{"formula": "Sn₂Ir₂Cd", "sg": "P-3m1", "xc": "HISS", "elastic constant C33 [GPa]": 278.0, "elastic constant C44 [GPa]": 64.51, "Poisson's ratio (Hill average)": 0.332, "longitudinal speed of sound in a polycrystal [km/s]": 4.340, "transverse speed of sound in a polycrystal [km/s]": 2.176, "elastic Debye temperature [K]": 272.3}
{"formula": "BiYO₂F₂", "sg": "P-4m2", "xc": "DFT-r2SCAN", "median energy of the optical transitions [eV]": 7.502}
{"formula": "Ag₅Sc", "sg": "P4/mmm", "xc": "DFT-PBEsol", "density of states within about 0.2 eV of the Fermi level [states/eV per atom]": 0.415}
{"formula": "Pd₂VAl", "sg": "P4/mmm", "xc": "HISS", "volume [Å³/atom]": 14.0}
{"formula": "ordered Ba₀.₅Ca₀.₅Au", "sg": "P4/mmm", "xc": "HSE12s+SOC", "density of states within about 0.2 eV of the Fermi level [states/eV per atom]": 0.531}
{"formula": "LuCuGa", "sg": "P63/mmc", "xc": "DFT-PBEsol", "density of states within about 0.2 eV of the Fermi level [states/eV per atom]": 0.517, "shear modulus (Hill average) [GPa]": 59.89, "Young's modulus (Hill average) [GPa]": 149.0, "Drude plasma energy (mean over directions) [eV]": 5.723, "Drude plasma energy (in the basal plane) [eV]": 4.831, "Drude plasma energy (along c) [eV]": 7.182}
{"formula": "ordered Ga₀.₅Al₀.₅P", "sg": "P-4m2", "xc": "DFT-PBEsol", "volume [Å³/atom]": 20.3}
{"formula": "ZnNiY₂Si₂", "sg": "Pmm2", "xc": "HSEsol", "remark": "without LO-TO splitting", "highest zone-center phonon frequency [cm-1]": 370}